crystal; symmetry; case; method; remark; anisotropic component (A∥ − A_iso)/2 of the ⁹¹Zr hyperfine tensor [MHz]
ordered Hf0.5Zr0.5O2; Pc, monoclinic; tungsten–aluminum defect pair (W(Hf)–Al(Hf)), polar orthorhombic phase, Hf and Zr in alternate (001) planes, charge -2, spin 3/2, about C1 symmetry, nucleus: Zr with 7 O at 2.05 to 2.29 Å, 3.42 Å from the atom with the most spin; DD-PBE0 on HSE06 geometries; "hardly checked against measurements for such a metal; the isotropic part lacks core polarization"; -0.31
monoclinic ZrO2; -; yttrium–tantalum defect pair (Y(Zr)–Ta(Zr)), charge -1, spin 1/2, about C1 symmetry, nucleus: Zr with 7 O at 2.05 to 2.28 Å, 3.43 Å from the atom with the most spin; DD-PBE0 on HSE06 geometries; "hardly checked against measurements for such a metal; the isotropic part lacks core polarization"; 0.59